Relaxed structures from a DFT study of interstitial Be at the As core of the 30° Shockley partial in GaAs (F-43m)

They can include metastable forms and reference structures, such as a clean host or a free molecule. Learned potentials proposed many of the starting structures, and made any amorphous part.

The defect in the dipole's cell (As288BeGa288, charge +1), relaxed in r2SCAN:
577
Lattice="21.4436 -19.6645 0.9696 20.3312 19.6645 -0.8532 0 0 16.0337" pbc="T T T"
As 12.496 9.407 -0.36
Ga 28.727 10.236 -0.288
As 17.197 6.134 -0.185
As 24.155 6.126 -0.153
Ga 19.517 6.942 -0.153
Ga 26.461 6.942 -0.206
As 19.491 9.398 -0.166
As 26.43 9.395 -0.211
Ga 14.83 10.215 -0.234
Ga 21.808 10.21 -0.161
As 14.855 12.676 -0.206
Ga 24.124 13.484 -0.154
As 21.917 2.854 -0.072
Ga 17.262 3.681 -0.117
Ga 24.222 3.673 -0.098
As 21.812 12.668 -0.126
Ga 17.186 13.487 -0.135
As 24.156 15.943 -0.079
Ga 22.032 0.401 0.046
As 17.25 15.944 -0.047
Ga 19.58 16.777 -0.021
Be 9.459 -0.659 0.126
As 12.871 -0.432 0.132
Ga 15.152 0.413 0.052
Ga 26.864 -2.859 0.238
Ga 12.963 -2.893 0.275
As 29.296 -6.938 0.402
As 31.643 -3.588 0.395
Ga 10.709 -6.223 0.457
Ga 31.624 -6.07 0.495
As 10.696 -3.784 0.467
As 8.39 -6.99 0.595
Ga 6.13 -2.897 0.727
Ga 33.997 -2.811 0.86
As 6.252 -0.42 0.882
Ga 3.971 0.431 0.942
As 41.212 -0.424 1.106
Ga 38.926 0.413 1.166
As 4.228 2.881 1.2
As 34.161 -0.369 1.285
Ga 6.582 3.688 1.269
As 6.641 6.145 1.368
Ga 34.489 3.746 1.506
As 34.53 6.188 1.538
Ga 8.986 6.929 1.556
Ga 11.33 10.253 1.617
As 11.421 2.809 1.699
As 32.191 2.993 1.676
As 13.689 6.13 1.724
Ga 29.911 7.001 1.671
As 29.892 9.441 1.692
Ga 13.743 3.673 1.802
As 27.625 6.137 1.79
Ga 16.018 6.945 1.805
As 16.002 9.403 1.783
As 22.962 9.39 1.84
Ga 18.327 10.214 1.835
Ga 25.271 10.201 1.803
As 25.261 12.653 1.836
As 18.434 2.858 1.909
As 25.386 2.856 1.91
Ga 20.747 3.671 1.919
Ga 27.683 3.68 1.85
As 20.681 6.124 1.86
Ga 22.994 6.936 1.851
As 18.342 12.672 1.871
Ga 20.662 13.49 1.889
As 23.224 -0.419 2.047
As 30.044 -0.411 1.953
Ga 25.524 0.403 2.009
As 20.716 15.947 1.974
Ga 23.034 16.781 1.954
As 16.264 -0.413 2.097
Ga 18.567 0.408 2.058
As 18.729 -16.788 2.21
Ga 21.04 -15.955 2.176
As 21.047 -3.684 2.189
Ga 16.401 -2.866 2.209
Ga 23.36 -2.871 2.192
As 9.533 -0.597 2.238
Ga 11.743 0.404 2.151
As 21.108 -13.501 2.253
Ga 16.5 -12.668 2.312
Ga 23.427 -12.68 2.264
As 16.506 -10.218 2.334
As 23.452 -10.225 2.291
Ga 18.814 -9.404 2.291
Ga 25.777 -9.413 2.334
As 18.793 -6.951 2.272
As 25.771 -6.957 2.307
Ga 14.153 -6.148 2.344
Ga 21.105 -6.137 2.257
As 14.103 -3.693 2.292
As 28.054 -3.681 2.284
Ga 30.374 -2.824 2.321
Ga 28.096 -6.137 2.378
Ga 32.168 0.653 2.38
As 30.452 -10.26 2.484
Ga 11.872 -9.421 2.453
As 11.851 -6.97 2.472
As 32.793 -6.935 2.535
Ga 9.546 -3.016 2.516
Ga 7.232 -6.205 2.624
As 7.241 -3.763 2.696
Ga 35.134 -6.151 2.756
As 35.189 -3.693 2.843
Ga 37.543 -2.892 2.934
Ga 7.432 0.45 2.913
As 2.861 -0.417 2.957
Ga 0.566 0.421 3.024
As 37.785 -0.438 3.15
Ga 35.502 0.364 3.252
As 7.774 2.863 3.288
As 35.617 2.852 3.461
Ga 10.161 3.594 3.621
As 10.161 6.077 3.599
Ga 33.379 6.996 3.556
As 12.495 9.406 3.65
Ga 31.086 3.848 3.689
As 31.052 6.263 3.679
Ga 12.492 6.932 3.701
Ga 28.738 10.221 3.721
As 14.933 2.851 3.847
As 28.844 2.86 3.842
As 17.192 6.127 3.825
Ga 26.466 6.947 3.8
As 19.49 9.395 3.842
As 26.433 9.398 3.797
Ga 14.827 10.22 3.775
Ga 21.807 10.209 3.848
As 14.847 12.683 3.804
As 21.92 2.854 3.932
Ga 17.256 3.674 3.895
Ga 24.223 3.67 3.908
As 24.161 6.125 3.853
Ga 19.514 6.939 3.857
As 21.814 12.667 3.883
Ga 17.178 13.488 3.878
Ga 24.126 13.485 3.858
As 24.169 15.945 3.936
Ga 22.061 0.402 4.038
Ga 28.917 0.379 3.978
As 17.235 15.946 3.972
Ga 19.563 16.777 3.99
As 19.764 -0.416 4.055
As 26.632 -0.423 4.055
Ga 15.094 0.408 4.1
As 22.186 -16.782 4.172
Ga 17.577 -15.963 4.23
Ga 24.516 -15.952 4.183
As 17.577 -3.688 4.209
As 24.536 -3.692 4.219
Ga 19.88 -2.868 4.181
As 12.789 -0.436 4.223
As 17.642 -13.505 4.299
As 24.587 -13.497 4.268
Ga 19.952 -12.682 4.264
Ga 26.919 -12.684 4.334
As 19.97 -10.226 4.291
Ga 15.35 -9.409 4.347
Ga 22.286 -9.409 4.29
As 15.328 -6.96 4.331
As 22.27 -6.955 4.27
Ga 17.632 -6.14 4.275
Ga 24.591 -6.145 4.295
Ga 12.952 -2.888 4.306
Ga 26.853 -2.867 4.253
As 13.047 -10.231 4.426
As 26.953 -10.223 4.352
As 29.3 -6.935 4.409
As 31.658 -3.586 4.399
Ga 29.287 -9.408 4.461
Ga 10.688 -6.173 4.503
Ga 31.629 -6.069 4.501
As 10.666 -3.713 4.547
As 8.389 -6.998 4.609
Ga 6.152 -2.904 4.742
Ga 34.036 -2.848 4.853
As 6.333 -0.437 4.905
Ga 32.25 0.649 4.864
Ga 4.038 0.427 4.97
As 41.161 -0.421 5.12
Ga 38.869 0.415 5.2
As 4.236 2.882 5.212
As 34.372 -0.435 5.279
Ga 6.582 3.698 5.284
As 6.641 6.153 5.378
Ga 34.51 3.751 5.479
As 34.537 6.19 5.538
As 32.228 2.973 5.639
Ga 8.985 6.934 5.563
Ga 11.328 10.256 5.626
As 11.384 2.782 5.716
As 13.677 6.112 5.734
Ga 29.905 7.002 5.712
As 29.893 9.438 5.715
Ga 13.724 3.647 5.814
Ga 27.674 3.682 5.829
As 27.619 6.137 5.798
Ga 16.009 6.935 5.813
As 15.997 9.394 5.789
As 22.961 9.388 5.848
Ga 18.323 10.206 5.842
Ga 25.271 10.197 5.813
As 25.258 12.647 5.849
As 30.242 -0.354 5.95
As 18.445 2.858 5.915
As 25.379 2.855 5.919
Ga 20.755 3.672 5.926
As 20.684 6.125 5.867
Ga 22.996 6.935 5.856
As 18.34 12.664 5.876
Ga 20.658 13.485 5.894
Ga 18.614 0.409 6.044
Ga 25.488 0.401 6.045
As 20.709 15.943 5.975
Ga 23.022 16.78 5.956
As 16.33 -0.424 6.068
As 23.199 -0.423 6.069
As 18.716 -16.786 6.222
Ga 21.031 -15.954 6.186
As 21.045 -3.686 6.199
Ga 16.424 -2.877 6.21
Ga 23.356 -2.873 6.202
As 21.103 -13.499 6.262
Ga 16.505 -12.667 6.316
Ga 23.424 -12.676 6.272
As 16.508 -10.218 6.342
As 23.453 -10.22 6.298
Ga 18.816 -9.404 6.299
Ga 25.78 -9.407 6.345
As 18.793 -6.953 6.281
As 25.778 -6.948 6.315
Ga 14.171 -6.168 6.345
Ga 21.104 -6.139 6.266
As 14.134 -3.716 6.284
As 28.077 -3.66 6.289
Ga 30.402 -2.787 6.32
Ga 11.628 0.378 6.27
Ga 11.885 -9.461 6.445
As 11.881 -7.026 6.445
Ga 28.107 -6.122 6.385
As 30.451 -10.256 6.492
As 32.789 -6.933 6.546
Ga 7.23 -6.215 6.636
Ga 9.525 -3.014 6.637
As 7.225 -3.775 6.725
Ga 35.128 -6.149 6.775
As 35.173 -3.69 6.878
As 2.837 -0.416 6.935
Ga 37.521 -2.878 6.953
Ga 0.556 0.426 7.003
Ga 7.342 0.437 6.99
As 37.699 -0.417 7.196
As 9.514 -0.618 7.27
Ga 35.403 0.444 7.335
As 7.754 2.857 7.3
As 35.596 2.902 7.481
Ga 10.148 3.604 7.634
As 10.155 6.083 7.607
Ga 33.379 6.977 7.566
Ga 31.087 3.725 7.677
As 31.072 6.176 7.679
Ga 12.489 6.933 7.708
As 12.494 9.406 7.656
Ga 28.726 10.222 7.731
As 14.953 2.852 7.849
As 28.815 2.882 7.841
As 17.198 6.133 7.832
Ga 26.461 6.936 7.811
As 26.429 9.388 7.806
Ga 14.828 10.214 7.782
As 14.852 12.675 7.81
Ga 29 0.438 7.914
As 21.921 2.853 7.943
Ga 17.267 3.681 7.897
Ga 24.224 3.671 7.918
As 24.155 6.123 7.863
Ga 19.518 6.942 7.864
As 19.489 9.396 7.851
Ga 21.805 10.207 7.856
As 21.804 12.663 7.892
Ga 17.182 13.485 7.881
Ga 24.114 13.478 7.865
As 24.135 15.933 7.943
As 26.7 -0.411 8.034
As 17.242 15.942 7.969
Ga 19.568 16.777 7.994
As 12.976 -0.462 8.148
As 19.751 -0.417 8.076
Ga 15.222 0.413 8.063
Ga 22.046 0.4 8.06
As 22.184 -16.78 8.177
Ga 17.574 -15.956 8.244
Ga 24.512 -15.947 8.189
As 17.579 -3.691 8.223
As 24.543 -3.684 8.226
Ga 19.881 -2.869 8.192
As 17.638 -13.499 8.311
As 24.584 -13.494 8.274
Ga 19.949 -12.679 8.274
Ga 26.919 -12.687 8.345
As 19.97 -10.223 8.301
Ga 22.287 -9.406 8.299
As 15.328 -6.969 8.345
As 22.274 -6.951 8.278
Ga 17.632 -6.145 8.287
Ga 24.595 -6.139 8.303
Ga 12.995 -2.924 8.298
Ga 26.863 -2.859 8.254
As 13.042 -10.245 8.441
As 26.951 -10.225 8.363
Ga 15.346 -9.42 8.358
As 29.295 -6.935 8.419
As 31.643 -3.587 8.412
Ga 29.285 -9.408 8.469
Ga 10.734 -6.315 8.481
Ga 31.623 -6.068 8.512
As 10.764 -3.905 8.495
As 8.395 -7.008 8.615
Ga 6.1 -2.9 8.747
Ga 33.997 -2.809 8.876
As 6.13 -0.427 8.908
Ga 3.891 0.449 8.99
As 41.188 -0.423 9.113
Ga 38.908 0.416 9.178
As 4.215 2.889 9.225
As 34.163 -0.367 9.3
Ga 6.581 3.685 9.297
As 6.637 6.144 9.393
Ga 34.489 3.745 9.525
As 34.529 6.186 9.559
Ga 8.982 6.932 9.575
Ga 11.328 10.254 9.634
As 11.433 2.808 9.697
As 32.191 2.992 9.694
As 13.692 6.13 9.737
Ga 29.91 6.992 9.689
As 29.896 9.429 9.71
As 9.584 -0.628 9.81
Ga 13.751 3.674 9.813
As 27.624 6.132 9.807
Ga 16.02 6.946 9.821
As 16.001 9.403 9.799
Ga 25.273 10.202 9.818
As 25.265 12.654 9.85
As 18.444 2.859 9.923
As 25.385 2.855 9.928
Ga 20.753 3.674 9.935
Ga 27.682 3.677 9.868
As 20.684 6.126 9.876
Ga 22.996 6.938 9.867
As 22.963 9.391 9.856
Ga 18.325 10.213 9.852
As 18.336 12.67 9.888
Ga 20.654 13.486 9.905
As 30.043 -0.411 9.972
Ga 25.524 0.402 10.029
As 20.698 15.942 9.99
Ga 23.009 16.776 9.968
As 16.321 -0.42 10.102
As 23.224 -0.419 10.069
Ga 11.776 0.394 10.078
Ga 18.606 0.41 10.073
As 18.721 -16.786 10.227
Ga 21.031 -15.951 10.193
As 21.049 -3.684 10.209
Ga 16.428 -2.874 10.224
Ga 23.361 -2.871 10.21
As 21.103 -13.497 10.27
Ga 16.5 -12.67 10.331
Ga 23.423 -12.677 10.28
As 23.449 -10.222 10.308
Ga 18.815 -9.405 10.309
As 18.795 -6.953 10.293
As 25.769 -6.954 10.325
Ga 21.106 -6.138 10.276
As 14.14 -3.718 10.305
As 28.053 -3.68 10.302
Ga 30.373 -2.823 10.339
As 16.506 -10.22 10.355
Ga 25.775 -9.41 10.354
Ga 14.172 -6.171 10.358
Ga 28.095 -6.135 10.397
Ga 9.565 -3.024 10.427
Ga 32.169 0.652 10.398
As 30.449 -10.257 10.501
Ga 11.889 -9.47 10.471
As 11.886 -7.038 10.483
As 32.792 -6.934 10.552
Ga 7.237 -6.198 10.635
As 7.252 -3.752 10.698
Ga 35.133 -6.151 10.772
Ga 7.478 0.404 10.803
As 35.187 -3.693 10.861
Ga 37.54 -2.891 10.952
As 2.778 -0.422 10.971
Ga 0.508 0.427 11.043
As 37.782 -0.437 11.17
Ga 35.5 0.364 11.272
As 7.802 2.821 11.287
As 35.615 2.853 11.482
Ga 10.18 3.592 11.623
As 10.166 6.075 11.609
Ga 33.381 6.991 11.583
Ga 31.086 3.847 11.708
As 31.053 6.261 11.699
Ga 12.496 6.935 11.714
As 12.495 9.408 11.665
Ga 28.737 10.22 11.733
As 17.197 6.131 11.84
Ga 26.466 6.946 11.816
As 26.433 9.397 11.812
Ga 14.827 10.221 11.791
As 14.846 12.684 11.821
As 14.945 2.857 11.856
As 28.844 2.86 11.861
Ga 17.265 3.678 11.907
Ga 24.223 3.67 11.926
As 24.161 6.125 11.87
Ga 19.517 6.942 11.872
As 19.491 9.397 11.858
Ga 21.808 10.21 11.864
As 21.813 12.667 11.897
Ga 17.177 13.489 11.896
Ga 24.125 13.485 11.868
As 24.164 15.943 11.94
Ga 28.916 0.379 11.998
As 21.92 2.854 11.951
As 17.232 15.946 11.991
Ga 19.558 16.777 12.011
As 12.843 -0.443 12.14
As 19.765 -0.415 12.086
As 26.631 -0.422 12.076
Ga 15.13 0.411 12.069
Ga 22.062 0.403 12.063
As 22.173 -16.779 12.19
Ga 17.573 -15.962 12.249
Ga 24.503 -15.944 12.2
As 17.581 -3.687 12.235
As 24.534 -3.69 12.239
Ga 19.883 -2.867 12.203
As 17.64 -13.504 12.32
As 24.581 -13.491 12.286
Ga 19.949 -12.681 12.284
As 19.968 -10.225 12.312
Ga 22.284 -9.408 12.309
As 22.269 -6.954 12.29
Ga 17.635 -6.14 12.297
Ga 24.59 -6.143 12.315
Ga 12.971 -2.898 12.294
Ga 26.853 -2.867 12.272
Ga 26.916 -12.684 12.353
As 26.951 -10.223 12.371
Ga 15.351 -9.412 12.37
As 15.331 -6.962 12.359
As 29.299 -6.935 12.427
As 31.658 -3.586 12.417
As 13.051 -10.238 12.462
Ga 29.286 -9.408 12.479
Ga 10.705 -6.211 12.471
Ga 31.629 -6.069 12.518
As 10.695 -3.761 12.455
As 8.394 -6.999 12.616
Ga 6.141 -2.893 12.737
As 6.273 -0.418 12.824
Ga 34.036 -2.848 12.872
Ga 3.989 0.431 12.937
Ga 32.252 0.648 12.883
As 41.147 -0.422 13.153
Ga 38.859 0.415 13.227
As 4.232 2.88 13.219
As 34.374 -0.435 13.299
Ga 6.593 3.672 13.277
As 6.645 6.135 13.387
Ga 34.51 3.752 13.503
As 34.537 6.191 13.566
Ga 8.988 6.925 13.576
Ga 11.329 10.254 13.642
As 11.422 2.817 13.715
As 32.228 2.973 13.658
As 13.69 6.13 13.747
Ga 29.906 7.008 13.729
As 29.892 9.445 13.732
Ga 13.749 3.673 13.825
Ga 27.674 3.684 13.846
As 27.62 6.14 13.816
Ga 16.019 6.946 13.828
As 16.002 9.402 13.805
Ga 25.272 10.2 13.827
As 18.441 2.86 13.933
As 25.378 2.856 13.937
Ga 20.752 3.672 13.944
As 20.684 6.125 13.884
Ga 22.996 6.936 13.873
As 22.962 9.39 13.864
Ga 18.328 10.212 13.859
As 18.344 12.668 13.893
As 25.26 12.652 13.859
Ga 20.663 13.488 13.91
As 9.474 -0.59 14.049
As 30.242 -0.354 13.967
As 20.717 15.945 13.991
Ga 23.033 16.781 13.967
As 16.294 -0.415 14.089
As 23.196 -0.421 14.093
Ga 11.718 0.411 14.139
Ga 18.589 0.41 14.068
Ga 25.486 0.402 14.065
As 18.712 -16.787 14.241
Ga 21.027 -15.953 14.205
As 21.043 -3.685 14.222
Ga 16.413 -2.868 14.228
Ga 23.355 -2.872 14.223
As 21.102 -13.498 14.281
Ga 16.505 -12.665 14.338
Ga 23.422 -12.674 14.291
As 23.452 -10.219 14.317
Ga 18.815 -9.403 14.32
As 18.791 -6.95 14.305
As 25.778 -6.947 14.333
Ga 21.103 -6.138 14.287
As 14.118 -3.701 14.304
As 28.077 -3.661 14.307
Ga 30.402 -2.787 14.338
As 16.507 -10.216 14.366
Ga 25.779 -9.406 14.362
Ga 14.162 -6.155 14.363
Ga 28.107 -6.123 14.403
As 30.452 -10.263 14.508
Ga 11.878 -9.436 14.47
As 11.865 -6.993 14.467
Ga 9.532 -3.026 14.492
As 32.789 -6.935 14.563
Ga 7.231 -6.207 14.642
As 7.228 -3.763 14.715
Ga 35.128 -6.15 14.793
As 35.173 -3.69 14.897
As 2.856 -0.417 14.944
Ga 7.346 0.459 14.884
Ga 37.522 -2.879 14.973
Ga 0.571 0.423 15.025
As 37.701 -0.419 15.224
As 7.777 2.856 15.305
Ga 35.405 0.441 15.358
As 35.599 2.899 15.5
Ga 10.173 3.596 15.645
As 10.161 6.077 15.622
Ga 33.374 6.993 15.587
Ga 31.087 3.729 15.694
As 31.072 6.181 15.696
Ga 12.494 6.934 15.724
Ga 29.001 0.439 15.931
As 14.944 2.858 15.869
As 28.816 2.884 15.858
As 19.73 -0.414 16.098
As 26.702 -0.41 16.05
As 22.189 -16.781 16.191
Ga 24.518 -15.95 16.2
As 17.563 -3.683 16.244
As 24.544 -3.684 16.243
Ga 19.869 -2.866 16.212
Ga 17.576 -15.958 16.264
As 17.64 -13.501 16.329
As 24.588 -13.496 16.29
Ga 19.951 -12.68 16.294
As 19.972 -10.224 16.319
Ga 22.288 -9.407 16.318
As 22.275 -6.952 16.296
Ga 17.622 -6.137 16.306
Ga 24.596 -6.139 16.32
Ga 26.923 -12.693 16.353
As 26.953 -10.229 16.376
Ga 15.34 -9.409 16.377
As 15.315 -6.956 16.367
As 13.033 -10.222 16.466
Ga 29.286 -9.412 16.485
